DFT results

HfSiO4 [I41/amd, No. 141], vacancy-H pair (V_O–H_i), charge -2, spin 1/2, about C1 symmetry, nucleus: Si with 3 O at 1.70 to 1.72 Å, 2.7 Å from the atom with the most spin; HSE06; net spin on the atom (in its Voronoi cell): 0.087 electrons; net s spin on the atom (in its PAW sphere): -0.005 electrons; net p spin on the atom (in its PAW sphere): 0.010 electrons; net d spin on the atom (in its PAW sphere): 0.014 electrons
Al(111) (clean surface), C atom (bonded to O, and to Al of the surface) of intact adsorbed CO, adsorbed at a surface density of 0.91 × 10¹⁴ per cm²; RPBE ΔSCF on r²SCAN+rVV10 geometries (remark: not checked against measurements); core-level C 1s binding-energy shift (relative to C bonded to O in gaseous CO, after adding the adsorbate-free surface's work function): -6.53 eV
Hf0.5Zr0.5O2 (polar orthorhombic, Pca2_1) co-doped with Al on 3.12% and Sc on 3.12% of cation sites, with charge-compensating vacancies on 1.56% of the O sublattice, at zero stress, single quasirandom Hf15Zr15AlScO63 supercell without domain walls, tensor axes: 1 long axis, 3 along P (P = 0 in fluorite); HSE06 (remark: not checked against measurements); piezoelectric constant e33: -1.37 C/m²; piezoelectric constant e31: -2.10 C/m²; piezoelectric constant e32: -1.56 C/m²; piezoelectric constant e15: -0.32 C/m²; piezoelectric constant e24: 0.59 C/m²
gaseous AlBr3(PMe3)⁺, doublet, cation of: tribromo(trimethylphosphine)aluminium; ωB97X-D3(BJ); zero-point energy: 3.213 eV
gas-phase dissociative electron attachment e⁻ + SnMeBr → SnBr + CH3⁻; ωB97M-V//ωB97X-D3(BJ) (remark: not checked against measurements); thermochemical threshold energy at 0 K: 2.29 eV
low quartz (SiO2), N interstitial (N_i); r²SCAN; Bader charge of the N atom (defect charge +3): 0.88 e; Bader charge of the N atom (defect charge +2): 0.18 e; Bader charge of the N atom (defect charge +1): -0.59 e; Bader charge of the N atom (defect charge 0): -1.16 e; Bader charge of the N atom (defect charge -1): -1.51 e; Bader charge of the N atom (defect charge -3): -2.37 e
hydroxylated α-Al2O3(0001), with 15.3 bridging OH per nm², band of the C-H stretch of CH bonded to two C (the higher in wavenumber of 2 such; one mode per cell) at the reacting site after the step O-H* + Hf(MeCp)2Me(OMe) → O-Hf(MeCp)2(OMe)* + CH4, 1.4 nm² cell; GGA-PBEsol (remark: the product may have lower forms); mean length of the stretching bonds: 1.093 Å
an intermediate of the gas-phase ligand exchange MoO2I2 + BH3 → MoH(O)2I + BH2I, singlet, whose only reacting bonds are the old Mo-I and the new Mo-H, off the path; PW6B95-D3(BJ)//ωB97X-D3(BJ) (remark: not checked against measurements); enthalpy at 298 K relative to the separated reactants: -112.0 kJ/mol
t-phase HfO2 (space group P42/nmc) with 6.25 cation% Ce, epitaxially strained to the (001) plane of the polar phase at 0% biaxial strain, in its own lowest-energy orientation, single Hf30Ce2O64 SQS; r²SCAN+rVV10; effective coordination number of Ce: 7.5; mean bond length of Ce: 2.291 Å; effective coordination number of Hf: 6.4; mean bond length of Hf: 2.135 Å; effective coordination number of O: 3.2; mean bond length of O: 2.143 Å
low-density a-InGaZnO4 model with ρ = 5.24 g·cm⁻³, Ga atom (bonded to 4 O; 3.23 Å from the defect) at interstitial H (charge -1; as a hydroxyl; nearest metals Zn at 2.4 Å, In at 2.6 Å, In at 3.0 Å, Ga at 3.2 Å and Ga at 3.2 Å); LAK on r²SCAN geometries (remark: such values missed their lab check; a learned potential made the glass; metals trap two of the electrons, and in HSE06 such forms are almost never as stable as charge +1; includes a lasting rearrangement of the glass); quadrupole coupling C_Q of ⁷¹Ga: -21.5 MHz
amorphous 1:4:1 indium-gallium-zinc oxide, Ga atom (neighbours O at 1.83, 1.85, 1.87 and 1.94 Å; nearest metal Zn at 2.78 Å; 4.77 Å from the defect) at an O vacancy (charge +1; the missing O was bonded to 1 Ga and 2 Zn; nearest metals Zn at 1.6 Å, Ga at 2.0 Å, Zn at 2.2 Å, Ga at 3.2 Å and In at 3.6 Å); r²SCAN (remark: not checked against measurements; a learned potential made the glass; this method's Ga and In couplings were 30 to 70% too small in two measured radicals; the isotropic part lacks core polarization; this form is never the stable one in HSE06); isotropic ⁶⁹Ga hyperfine coupling: 47.5 MHz; principal ⁶⁹Ga hyperfine value (smallest in size): 45.1 MHz; principal ⁶⁹Ga hyperfine value (middle in size): 45.3 MHz; principal ⁶⁹Ga hyperfine value (largest in size): 52.2 MHz
reaction Al(CH3)* + H* → Al* + CH4* on Al-terminated γ-TiAl(110); rev-vdW-DF2 (remark: this method missed its lab check); activation barrier from the separately adsorbed reactants: 2.26 eV
slab model of the orthorhombic Pbcn HfO2 (100) surface (free-standing, 6 cation layers), orientation given for a 4.9 × 5.7 × 5.2 Å bulk cell, each surface carrying 2 adsorbed H2O per 30 Å²; r²SCAN+rVV10 (remark: not checked against measurements); mean bond length of O bound to 3 cations (at the surface): 2.10 Å; mean Bader charge of O bound to 3 cations (at the surface): -1.33 e; mean bond length of OH bound to 1 cation (at the surface): 2.00 Å; mean Bader charge of OH bound to 1 cation (at the surface): -0.67 e; mean bond length of OH bound to 2 cations (at the surface): 2.11 Å; mean Bader charge of OH bound to 2 cations (at the surface): -0.67 e
CaF2 [Fm-3m, No. 225], substitutional Zr impurity at the Ca site (ZrCa); HSE06; distance from the Zr atom to its nearest neighbour, F (charge +2): 2.13 Å; displacement of the Zr atom from the lattice site (charge +2): 0.00 Å
amorphous 2:2:1 indium-gallium-zinc oxide, In atom (bonded to 5 O at 2.08 to 2.17 Å), sample 6, generated by quenching, no defect introduced; LAK on r²SCAN geometries (remark: such values missed their lab check, which had only other elements; a learned potential made the glass); quadrupole coupling C_Q of ¹¹⁵In: 174 MHz
second transition state for Ga–N bond cleavage in Ga(OH)2(H2O)-NHGa(OH)2(H2O) (GaN cluster model) by HBr in aqueous solution, 3 further explicit waters, etchant at 1 mol/L, its parts already together, a path on which the metal first binds the new group; at this point: Ga-N breaks; B3LYP-D4/C-PCM; Ga-N distance (bond to the leaving group): 2.937 Å; magnitude of the imaginary frequency: 96 cm-1
gaseous ZrFCl3, name: trichlorofluorozirconium; ωB97M-V without VV10//ωB97X-D3(BJ); dipole moment: 0.02 D
amorphous oxide of In and Zn in the atomic ratio 1:1, O atom (bonded to 3 In at 2.02 to 2.16 Å), sample 1, generated by quenching, no defect introduced; HSE06 on r²SCAN geometries (remark: such values missed their lab check; a learned potential made the glass); quadrupole coupling C_Q of ¹⁷O: 5.60 MHz
amorphous Ta2O5 with 4.7×10¹⁴ OH/cm², reaction O-H* + Ti(OiPr)4 → O-Ti(OiPr)3* + iPrOH (first ligand exchange), surface supercell of 1.27 nm²; rev-vdW-DF2//r²SCAN+rVV10 (remark: r2SCAN+rVV10 missed its lab check on barriers; one patch of a glass that a learned potential made); activation barrier (from the adsorbed state): 0.63 eV; transition-state energy (relative to the separated reactants): -1.32 eV; reverse barrier (from the adsorbed products): 0.40 eV; overall barrier (largest rise from any state to a later one, desorption included): 1.05 eV
Ge dangling bond back-bonded to three Ge atoms near the GeO2/Ge(001) interface, 1.4 Å on the Ge side of interface 2, EF − E_VBM(Ge) = 0, against free H2 molecules; HISS (remark: one site in one model; not checked against measurements); formation energy from the H-passivated site (charge +1): 0.98 eV; formation energy from the H-passivated site (charge 0): 0.69 eV; formation energy from the H-passivated site (charge -1): 1.04 eV
bare (100) face of W, one impact of a neutral 15 eV He atom, incident along the normal, on a line that passes 1.27 Å from W at the top and 1.01 Å from W 1.5 Å below the top, slab at 0 K; r²SCAN molecular dynamics (remark: not checked against measurements; one trajectory, not a mean); number of the slab's bonds left broken: 0.00
anatase TiO2 supercell of 16 formula units with 1 Ti replaced by Sr and 2 H added interstitially, lowest-energy arrangement identified, zero stress, space group C2, ideal anatase setting with a ≤ b, monodomain, clamped (constant-strain) response at 0 K; r²SCAN+rVV10 with PBEsol's Born charges and ε∞ (remark: this method missed its lab check); lowest principal static permittivity: 26.5; middle principal static permittivity: 42.3; highest principal static permittivity: 44.8
amorphous In-Ga oxide (In:Ga = 1:2), O atom (neighbours Ga at 1.89 Å (which has 5 O), Ga at 2.07 Å (5 O), In at 2.09 Å (5 O), In at 2.22 Å (6 O); 3.97 Å from the defect) at an O vacancy (charge +2; the missing O was bonded to 2 In and 1 Ga; nearest metals Ga at 2.1 Å, In at 2.4 Å, In at 2.7 Å, Ga at 3.0 Å and Ga at 3.4 Å); r²SCAN (remark: not checked against measurements; a learned potential made the glass; without the cell's charged background, about 0.2 eV higher per unit of positive charge; with the core hole its sign may differ); initial-state O 1s binding-energy shift (relative to its element's mean in the defect-free film): 0.40 eV; initial-state O 1s binding-energy shift (relative to the same atom without the defect): 0.92 eV
gas-phase ion-pair formation e⁻ + AlMe2Et → AlMe2⁺ + C2H5⁻ + e⁻; B2GP-PLYP-D3(BJ)//ωB97X-D3(BJ) (remark: not checked against measurements); thermochemical threshold energy at 0 K: 9.64 eV